At the r2SCAN+rVV10 level, HfCl4 on amorphous SiO2 with 4.1 OH/nm² (undissociated, 0.69 molecules/nm²) (remark: distant slab atoms move, so it may depend on the cell's size; one small patch, and a learned potential made the glass; the surface is metastable, as it has a lower form) shows a net Bader charge on the adsorbate of -0.04 e and a vacuum level shift on adsorption of 0.83 eV.

At the rev-vdW-DF2 level, Ti(HCl)(NH2)Cp adsorbed on N/Ti-terminated TiN(100) (remark: some starts fell apart, so it may be short-lived) shows a net Bader charge on the adsorbate of -0.10 e, a work function change on adsorption (one adsorbate per 1.07 nm²) of -0.14 eV and a highest harmonic wavenumber of the adsorbate of 3433 cm-1.

At the rev-vdW-DF2 level, the SiH2OH/W(110) adsorption system shows a net Bader charge on the adsorbate of -0.49 e, a work function change on adsorption (one adsorbate per 1.14 nm²) of -0.15 eV and a highest harmonic wavenumber of the adsorbate of 3718 cm-1.

According to r2SCAN+rVV10, CH4/hydroxylated m-ZrO2(-111), bridging OH density 4.5 nm⁻² (undissociated, 0.75 molecules/nm²) has a net Bader charge on the adsorbate of 0.00 e and a vacuum level shift on adsorption of -0.08 eV.

According to r2SCAN+rVV10, SiH4 adsorbate on the (110) face of fluorinated rutile GeO2, 5.6 terminal F/nm² and 5.6 bridging F/nm² (undissociated, 0.93 molecules/nm²) has a net Bader charge on the adsorbate of 0.03 e and a vacuum level shift on adsorption of -0.03 eV.

According to r2SCAN+rVV10, GaEt3 adsorbed on AlN(0001), with NH2 on three in four of the top Al atoms and NH3 on the rest (undissociated, 1.00 molecules/nm²) (remark: the slab has an unscreened polarization field) has a net Bader charge on the adsorbate of -0.10 e and a vacuum level shift on adsorption of 0.77 eV.

According to rev-vdW-DF2, Al(C2H5)3I adsorbed on an aluminum-terminated γ-TiAl(110) slab has a net Bader charge on the adsorbate of -0.84 e, a work function change on adsorption (one adsorbate per 1.37 nm²) of 0.35 eV and a highest harmonic wavenumber of the adsorbate of 2991 cm-1.

According to r2SCAN+rVV10, benzotriazole adsorbed on Ru(0001), with a quarter layer of O in hcp hollows (2×2) (undissociated, 0.99 molecules/nm²) has a net Bader charge on the adsorbate of -0.16 e and a work function change on adsorption of -1.56 eV.

According to r2SCAN+rVV10, MgCp2 adsorbed on bare MgO(100) (undissociated, 0.71 molecules/nm²) has a net Bader charge on the adsorbate of -0.03 e and a vacuum level shift on adsorption of -0.20 eV.

At the r2SCAN+rVV10 level, HfCp(NMe2)3 adsorbed on bare β-Mo2N(001) (undissociated, 0.69 molecules/nm²) (remark: the surface is metastable, as it has a lower form) shows a net Bader charge on the adsorbate of -0.39 e and a work function change on adsorption of -1.01 eV.

According to r2SCAN+rVV10, atomic F adsorbed on fluorinated rutile SnO2(110), with 4.7 terminal F and 4.7 bridging F per nm² (coverage 0.78 per nm²) has a net Bader charge on the adsorbate of -0.47 e, a vacuum level shift on adsorption of 0.05 eV and a magnitude of the adsorbate's Hirshfeld spin moment of 0.38 μB.

According to r2SCAN+rVV10, CHF3 on an initially clean (110) surface of NiAl (undissociated, 1.08 molecules/nm²) has a net Bader charge on the adsorbate of -0.05 e and a work function change on adsorption of 0.27 eV.

According to rev-vdW-DF2, the SiH2CH3/Mo(110) adsorption system has a net Bader charge on the adsorbate of -0.47 e, a work function change on adsorption (one adsorbate per 1.12 nm²) of -0.41 eV and a highest harmonic wavenumber of the adsorbate of 3034 cm-1.

At the r2SCAN+rVV10 level, NMe3 adsorbed on fluorinated monoclinic HfO2(-111), with 18.3 F per nm² (undissociated, 0.76 molecules/nm²) (remark: the surface is metastable, as it has a lower form; a bond of the surface opens) shows a net Bader charge on the adsorbate of 0.18 e and a vacuum level shift on adsorption of -0.92 eV.

According to r2SCAN+rVV10, CHF3 precursor or reactant on an unpassivated cubic TaN (100) surface, distorted (undissociated, 0.65 molecules/nm²) (remark: the thin slab distorts; the surface is metastable, as it has a lower form) has a net Bader charge on the adsorbate of -0.04 e and a work function change on adsorption of -0.13 eV.

According to r2SCAN+rVV10, WCl5 adsorbed on bare Si(100), with buckled dimers (p(2×2)) (coverage 0.85 per nm², intact) (remark: at best metastable, as a reacted form is lower in r2SCAN+rVV10) has a net Bader charge on the adsorbate of -1.61 e, a vacuum level shift on adsorption of 0.14 eV and a magnitude of the adsorbate's Hirshfeld spin moment of 2.84 μB.